Computed values

Crystal & Symmetry & System & Method & Remark & Result \\
\hline
LaYAl2O6 & R32 & -1.6% biaxial strain in the (0001) plane & PBE & - & direction-averaged hole mass m$_{h}$ (harmonic mean) 1.661 mₑ; total energy per atom referenced to zero strain 8.219 meV atom⁻¹; half-trace of the in-plane stress tensor (compression negative) -7.496 GPa \\
rock-salt sodium bromide & Fm$\bar{3}$m & at 1.5 gigapascals & GLLB-SC & - & direction-averaged hole mass m$_{h}$ (harmonic mean) 1.120 mₑ \\
Ti$_{3}$HfO$_{8}$ & C222 & +0.75% [100] uniaxial strain & SCAN & doubtful & direction-averaged hole mass m$_{h}$ (harmonic mean) 2.326 mₑ \\
GaInP$_{2}$ & P3m1 & (0001)-plane biaxial strain: +1.5% & vdW-DF & doubtful: the gap is so narrow that the bands may be inverted & direction-averaged hole mass m$_{h}$ (harmonic mean) 0.071 mₑ \\
NbTaNa$_{2}$O$_{6}$ & R$\bar{3}$ & - & PBE & doubtful & direction-averaged hole mass m$_{h}$ (harmonic mean) 3.500 mₑ \\
PdNa$_{2}$C$_{2}$ & P$\bar{3}$m1 & - & LDA & doubtful & direction-averaged hole mass m$_{h}$ (harmonic mean) 0.738 mₑ \\
InScY$_{2}$N$_{4}$ & R3m & at 16 gigapascals & PBEsol & - & direction-averaged hole mass m$_{h}$ (harmonic mean) 0.406 mₑ \\
AgAlO2 & P63/mmc & +1.5% biaxial strain in the (0001) plane, other dimensions held & PBEsol & doubtful & direction-averaged hole mass m$_{h}$ (harmonic mean) 2.295 mₑ \\
V$_{2}$NbTaO$_{10}$ & Amm2 & - & LDA+U & - & direction-averaged hole mass m$_{h}$ (harmonic mean) 1.776 mₑ \\
Zn4SbB3O10 & Cm & - & PBE+D3 & doubtful & direction-averaged hole mass m$_{h}$ (harmonic mean) 2.523 mₑ \\
AlBN$_{2}$ & P$\bar{6}$m2 & - & rev-vdW-DF2 & doubtful & direction-averaged hole mass m$_{h}$ (harmonic mean) 1.889 mₑ \\
SnGeS$_{2}$ & Cmc2$_{1}$ & - & SCAN & doubtful & direction-averaged hole mass m$_{h}$ (harmonic mean) 0.366 mₑ \\
NbTa$_{3}$N$_{4}$O$_{4}$ & Cm & (001)-plane biaxial strain: +2% & PBEsol & - & direction-averaged hole mass m$_{h}$ (harmonic mean) 1.862 mₑ; total energy per atom referenced to zero strain 14.97 meV atom⁻¹; half-trace of the in-plane stress tensor (compression negative) 8.955 GPa \\
Li2VNbO6 & R-3 & - & r2SCAN & doubtful & direction-averaged hole mass m$_{h}$ (harmonic mean) 0.847 mₑ \\
SbInS$_{2}$Te & Imm2 & - & PBEsol & doubtful: the gap is so narrow that the bands may be inverted & direction-averaged hole mass m$_{h}$ (harmonic mean) 0.667 mₑ \\
Ge$_{3}$Si$_{3}$N$_{8}$ & Imm2 & - & PBE & - & direction-averaged hole mass m$_{h}$ (harmonic mean) 0.767 mₑ \\
Zn$_{7}$HgTe$_{8}$ & Pm & (010)-plane biaxial strain: +1.5% & r2SCAN & - & direction-averaged hole mass m$_{h}$ (harmonic mean) 0.228 mₑ; total energy per atom referenced to zero strain 3.667 meV atom⁻¹; half-trace of the in-plane stress tensor (compression negative) 1.348 GPa \\
ScBN$_{2}$ & P3m1 & - & PBE & doubtful & direction-averaged hole mass m$_{h}$ (harmonic mean) 1.136 mₑ \\
CdSrF$_{4}$ & P4/nmm & - & PBEsol & - & direction-averaged hole mass m$_{h}$ (harmonic mean) 2.457 mₑ; G$_{VRH}$ 28.28 GPa; polycrystalline Young's modulus (Hill) 76.77 GPa; C$_{11}$ 128.8 GPa; C$_{12}$ 79.86 GPa \\
Ga$_{4}$TeSe$_{2}$S & R3m & +2.4% equibiaxial strain in (0001), other strain components zero & PBE+D3 & - & direction-averaged hole mass m$_{h}$ (harmonic mean) 0.240 mₑ \\
Al$_{3}$P$_{2}$As & P3m1 & - & PBEsol+D3(BJ) & - & direction-averaged hole mass m$_{h}$ (harmonic mean) 0.312 mₑ; G$_{VRH}$ 43.35 GPa; polycrystalline Young's modulus (Hill) 111.4 GPa; C$_{11}$ 152.9 GPa; C$_{12}$ 57.45 GPa \\
Hf$_{2}$LaKO$_{6}$ & I$\bar{4}$2m & - & PBE & - & direction-averaged hole mass m$_{h}$ (harmonic mean) 1.259 mₑ \\
titanium orthosilicate (TiSiO$_{4}$) & Pmma & - & PW91 & doubtful & direction-averaged hole mass m$_{h}$ (harmonic mean) 1.345 mₑ \\
MoWTe$_{4}$ & P$\bar{6}$m2 & - & r2SCAN+rVV10 & doubtful: two programs disagree under rev-vdW-DF2 & direction-averaged hole mass m$_{h}$ (harmonic mean) 1.291 mₑ \\
Hf$_{2}$In$_{2}$O$_{7}$ & C2/m & - & LDA & doubtful & direction-averaged hole mass m$_{h}$ (harmonic mean) 2.337 mₑ \\
delafossite LuAgO2 & R-3m & - & LDA & - & direction-averaged hole mass m$_{h}$ (harmonic mean) 0.623 mₑ \\
In2PI & P-6m2 & - & PBEsol & - & direction-averaged hole mass m$_{h}$ (harmonic mean) 0.670 mₑ \\
W4SSe7 & P3m1 & +2.4% biaxial strain in the (0001) plane & rev-vdW-DF2 & - & direction-averaged hole mass m$_{h}$ (harmonic mean) 0.891 mₑ; total energy per atom referenced to zero strain 15.80 meV atom⁻¹; half-trace of the in-plane stress tensor (compression negative) 5.099 GPa \\
HgSbSe2S & - & sheet & PBEsol & - & direction-averaged hole mass m$_{h}$ (harmonic mean) 0.197 mₑ \\
GeSi$_{5}$N$_{8}$ & I$\bar{4}$ & (100)-plane biaxial strain: +1.5% & PBEsol & doubtful & direction-averaged hole mass m$_{h}$ (harmonic mean) 1.337 mₑ \\
LiPSe$_{2}$ & Cm & - & PBE & doubtful & direction-averaged hole mass m$_{h}$ (harmonic mean) 0.064 mₑ \\
Ga$_{2}$InAlO$_{6}$ & P$\bar{3}$m1 & - & PBE & - & direction-averaged hole mass m$_{h}$ (harmonic mean) 1.687 mₑ \\